I-42d CdGeAs2(101) on Fm-3m PbSe(100)
functional: r2SCAN+rVV10
ideal work of separation: 0.342 J/m^2
minimum atom–atom distance between film and substrate: 2.76 Å
interface dipole (ID): 0.172 eV

TiRu (100)/terbium arsenide (100) interface
functional: r2SCAN+rVV10
ideal work of separation: 2.69 J/m^2
minimum atom–atom distance between film and substrate: 2.48 Å
ΔΦ (film relative to the substrate): -0.0913 eV

Ti2GaN (0001)/tantalum diboride (10-11) interface
functional: r2SCAN+rVV10
ideal work of separation: 4.88 J/m^2
minimum atom–atom distance between film and substrate: 2.23 Å
ΔΦ (film relative to the substrate): 0.345 eV

P-3m1 Ta2C(0001) on F-43m ZnS(100), fit 2
functional: r2SCAN+rVV10
remark: this method failed a lab check: work of separation
ideal work of separation: 2.64 J/m^2

tin (101)/tungsten mononitride (0001) interface
functional: r2SCAN+rVV10
ideal work of separation: 3.32 J/m^2
minimum atom–atom distance between film and substrate: 2.81 Å
ΔΦ (film relative to the substrate): -0.813 eV

SmSF (001)/copper gallium diselenide (110) interface
functional: r2SCAN+rVV10
ideal work of separation: 0.579 J/m^2
minimum atom–atom distance between film and substrate: 2.28 Å
interface dipole (ID): -0.0985 eV

erbium (10-10)/aluminum nitride (11-20) interface, fit 4
functional: r2SCAN+rVV10
remark: this method failed a lab check: work of separation
ideal work of separation: 2.36 J/m^2

copper dialuminide (110)/YNi2 (111) interface
functional: r2SCAN+rVV10
ideal work of separation: 3.64 J/m^2
minimum atom–atom distance between film and substrate: 2.32 Å
ΔΦ (film relative to the substrate): 0.900 eV